triclinic ordered MgSi0.5Ge0.5O3 in P1, No. 1, +1.5% uniaxial deformation along [001], cell otherwise fixed by r2SCAN meta-GGA → energy relative to the unstrained cell 1.358 meV/atom, uniaxial stress, positive in tension 3.155 GPa
orthorhombic Ti4GeN2 in Cmcm, No. 63, +3% uniaxial deformation along [100], cell otherwise fixed by PET-OMat-S (machine-learned potential) → energy relative to the unstrained cell 8.955 meV/atom, uniaxial stress, positive in tension 7.674 GPa
trigonal CV2 in P-3m1, No. 164, -1.2% [0001] uniaxial strain by GFN1-xTB (tight binding) → energy relative to the unstrained cell 0.129 meV/atom, uniaxial stress, positive in tension -2.181 GPa
orthorhombic ordered Mg0.2Zn0.8O in Immm, No. 71, +2% biaxial strain parallel to (001) by r2SCAN meta-GGA → energy relative to the unstrained cell 8.094 meV/atom, mean in-plane stress, positive in tension 6.589 GPa
monoclinic PbGe7SeTe7 in Cm, No. 8, -4.5% [100] uniaxial strain by SevenNet-0 (machine-learned potential) → energy relative to the unstrained cell 0.329 meV/atom, uniaxial stress, positive in tension -0.076 GPa
orthorhombic NiPt5Fe6 in Immm, No. 71, +1% biaxial strain parallel to (100) by EAM (force field) → energy relative to the unstrained cell 0.983 meV/atom, mean in-plane stress, positive in tension 1.164 GPa
alpha-TeO2 in P41212, No. 92, +1% [001] uniaxial strain by SevenNet-0 (machine-learned potential) → energy relative to the unstrained cell 0.240 meV/atom, uniaxial stress, positive in tension 0.463 GPa
cubic CdMgGe in F-43m, No. 216, +1.5% [111] uniaxial strain by r2SCAN meta-GGA → energy relative to the unstrained cell 1.423 meV/atom, uniaxial stress, positive in tension 1.385 GPa